Computed values

HSE06 run on intermetallic SrAu2 (space group Fd-3m) finished: electronic density of states near the Fermi level (within about 0.2 eV) = 0.577 states/eV per atom